formula  system  theory  remark  result
bare Cu(111)  reaction Ru(acac)2(CO)2 → C12H13O6Ru* + H* (by C-H scission; Ru(acac)2(CO)2 = bis(acetylacetonato)dicarbonylruthenium), 1.48 nm² cell  r²SCAN+rVV10  not checked against measurements  reaction energy (from the separated reactants to the adsorbed products, with the surface annealed) -1.16 eV
pristine (100) surface of TiN  reaction RuO4 → RuO3* + O* at a full inhibitor layer of acetic acid (bound by AcOH → C2H3O2* + ½ H2; 5.6 per nm²), less one molecule per cell,, slab cell with a surface area of 1.78 nm²  r²SCAN+rVV10  not checked against measurements; its electronic state is in doubt  reaction energy (from the separated reactants to the adsorbed products) -4.48 eV
pristine amorphous HfO₂  reaction Mo(CO)6 → MoC6O6* (in which its C bonds to the surface's O), slab cell with a surface area of 1.19 nm²  optB88-vdW//r²SCAN+rVV10  not checked against measurements; one patch of a glass that a learned potential made  reaction energy (from the separated reactants to the adsorbed products) -1.08 eV
disordered RuO₂ adlayer on Ru(0001) with surface OH coverage of 3.8 per nm² (model of native RuOx on Ru)  reaction hexyne → C6H9* + H* (by C-H scission; hexyne = 3-hexyne), slab cell with a surface area of 1.57 nm²  rev-vdW-DF2//r²SCAN+rVV10  not checked against measurements; its electronic state is in doubt; one patch of a glass that a learned potential made  reaction energy (from the separated reactants to the adsorbed products) -0.59 eV
methylated amorphous SiO2 (a model of SiOCH), with 2.8 Si-CH3 and 1.4 OH per nm²  reaction O-H* + Si(NCO)4 → O-Si(NCO)3* + HNCO, 1.45 nm² cell  r²SCAN+rVV10  not checked against measurements; one patch of a glass that a learned potential made; the slab may have a lower form  reaction energy (from the separated reactants to the adsorbed products) -1.19 eV; reaction energy (from the separated reactants to the separated products) -0.72 eV; reaction energy (from the separated reactants to the separated products, with the surface annealed) -0.85 eV; desorption energy of the gaseous product 0.47 eV
amorphous MoO3 with 4.1 OH per nm² (a model of molybdenum's native oxide), carrying the product of O-H* + Ru(EtCp)(NC4H4) → O-Ru(EtCp)* + pyrrole  reaction Ru(EtCp)* + H2 → RuH* + EtCpH, slab cell with a surface area of 1.46 nm²  rev-vdW-DF2//r²SCAN+rVV10  not checked against measurements; its electronic state is in doubt; one patch of a glass that a learned potential made; the precursor's own reaction is doubtful  reaction energy (from the separated reactants to the separated products) 2.54 eV
bare tungsten(110)  reaction WOCl4 → WOCl3* + Cl* at a full inhibitor layer of aniline (bound by aniline → C6H6N* + ½ H2; 2.7 per nm²), slab cell with a surface area of 1.48 nm²  optB88-vdW//r²SCAN+rVV10  not checked against measurements  reaction energy (from the separated reactants to the adsorbed products) -1.84 eV
amorphous Si₃N₄, surface groups: 4.3 NH₂/nm² + 4.3 NH/nm²  reaction N-H* + NiCp2 → N-Ni(C5H5)* + CpH (NiCp2 = bis(cyclopentadienyl)nickel), slab cell with a surface area of 1.16 nm²  optB88-vdW//r²SCAN+rVV10  not checked against measurements; its edge-sharing tetrahedra may be unusually reactive; one patch of a glass that a learned potential made; the slab has a lower form  reaction energy (from the separated reactants to the adsorbed products) -0.43 eV; reaction energy (from the separated reactants to the separated products) 0.61 eV; reaction energy (from the separated reactants to the separated products, with the surface annealed) 0.48 eV; desorption energy of the gaseous product 1.04 eV